When the trigonal ordered Ga0.5Al0.5N (11-20) surface in P3m1, #156 (t_film = 4.7 Å) is calculated with PBE+D3, the EA is 3.8 eV.

When the trigonal B2NP (11-20) surface in P3m1, #156 (t_film = 8.6 Å) is calculated with DFT (PBEsol), the EA is 4.0 eV.

We ran PBE+D4 on the (111) surface of fluorite-type SrCl2 in Fm-3m (4.0 Å film) and found that its EA is 2.2 eV.

When the (010) surface of InGa4AlN6 in Cm (9.8 Å film) is calculated with PBE0@PBE, the EA is 3.6 eV.

When the tetragonal GaAgS2 (110) surface (t_film = 4.1 Å) is calculated with HSE06+D3(BJ)-ATM, the EA is 3.5 eV.

We ran DFT (PBEsol) on the monoclinic ordered Sc0.5Al0.5N (010) surface in Cm, #8 (t_film = 5.1 Å) and found that its EA is 2.1 eV.

When Sb2Se3 (Pnma) is measured, the electron affinity is 4.15 eV. When a sheet of Sb2Se3 in Pnma (1 layer) is calculated with PBE+D3, the EA is 4.4 eV.

Experimentally, Ga2O3 (C2/m) has an electron affinity of 4 eV. When the (0001) surface of α-Ga2O3 in R-3c (11.2 Å film) is calculated with PBE+D4, the EA is 4.0 eV.

When the orthorhombic ordered Sn0.25Si0.75 (100) surface in Pmn21, #31 (slab thickness 6.0 Å, H-passivated) is calculated with HSE06@PBE, the EA is 3.1 eV.

When a sheet of SnPtSe4 in P2/m (1 layer) is calculated with DFT (PBEsol), the EA is 4.7 eV.

When the tetragonal GaIn2As3 (100) surface in I-4m2, #119 (t_film = 8.4 Å) is calculated with PW91, the EA is 4.0 eV.

When the thortveitite-type In2Ge2O7 (110) surface in C2/m, #12 (t_film = 15.7 Å) is calculated with DFT (PBEsol), the EA is 5.8 eV.

We ran DFT (PBEsol) on the γ-AlLiO2 (001) surface (t_film = 7.8 Å) and found that its EA is 2.6 eV.

Experimentally, SiO2 (amorphous) has an electron affinity of 0.9 eV (298 K). When the alpha-quartz SiO2 (0001) surface (t_film = 10.9 Å) is calculated with DFT (PBE), the EA is 4.7 eV.

When the trigonal TiHgN2 (11-20) surface in P3m1, #156 (t_film = 3.4 Å) is calculated with hybrid DFT (HSE06), the EA is 2.4 eV.

When the tetragonal PbMgO2 (100) surface in P4/nmm, #129 (t_film = 8.0 Å) is calculated with AM05 (remark: doubtful: the run may have ended in a false, metastable or unconverged electronic or spin state), the EA is 3.2 eV.

When a sheet of HfSSe in Cm (2 layers) is calculated with rev-vdW-DF2, the EA is 5.3 eV.

We ran DFT (r2SCAN) on the trigonal SnGe4Si (11-20) surface in P3m1, #156 (slab thickness 8.2 Å, H-passivated) and found that its EA is 3.4 eV.

We ran PBE+D3 on the rhombohedral ordered Cd0.75Zn0.25S0.5Se0.5 (11-20) surface in R3m, #160 (t_film = 6.2 Å) and found that its EA is 3.8 eV.

As measured, the (110) surface of GaP (F-43m) has an electron affinity of 3.45 eV (single crystal, (110) face, cleaved surface, approximate preliminary value, photoemission). We ran revPBE on the (110) surface of zinc-blende GaP in F-43m (13.6 Å film) and found that its EA is 4.1 eV.

Experimentally, AlN (P63mc) has an electron affinity of 1.9 eV. We ran HSE06+D3(BJ) on the cubic AlN (001) surface in Fm-3m, #225 (t_film = 4.0 Å) and found that its EA is 1.5 eV.

When a sheet of TiIrBr6 in C2 (1 layer) is calculated with r2SCAN+rVV10, the EA is 4.8 eV.

We ran HSE06@PBE on the trigonal CaSr2F6 (11-20) surface in P-3m1, #164 (t_film = 7.9 Å) and found that its EA is 0.8 eV.

We ran optB88-vdW on the zinc blende Si0.5Ge0.5 (110) surface in F-43m, #216 (slab thickness 11.8 Å, H-passivated) and found that its EA is 3.5 eV.

When a thin (110)-oriented layer of InSb (thickness ~9 Å, P replacing the outermost Sb atoms) is calculated with DFT (PBE), the EA is 4.4 eV.

We ran hybrid DFT (HSE06) on a nanosheet of monoclinic BiSb3Se2Te4 in Cm, #8 (1L) and found that its EA is 4.2 eV.

We ran DFT (PBE) on the orthorhombic ordered Sn0.5Ge0.5O2 (010) surface in P21212, #18 (t_film = 7.7 Å) and found that its EA is 6.1 eV.

When the rhombohedral LaOF (0001) surface (t_film = 13.4 Å) is calculated with HSE06@PBE, the EA is 0.8 eV.

When the monoclinic ordered Cd0.75Zn0.25Se0.5Te0.5 (010) surface in Cm, #8 (t_film = 4.4 Å) is calculated with PW91, the EA is 3.4 eV.

We ran DFT (PBEsol) on the monoclinic Cd2ZnMg3Te6 (010) surface in Cm, #8 (t_film = 13.6 Å) and found that its EA is 3.8 eV.

When the trigonal ordered Mg0.5Zn0.5O (11-20) surface in P3m1, #156 (t_film = 8.2 Å) is calculated with PBE+D3(BJ), the EA is 3.7 eV.

When the hexagonal diamond Si (11-20) surface (slab thickness 7.6 Å, H-passivated) is calculated with hybrid DFT (HSE06), the EA is 3.0 eV.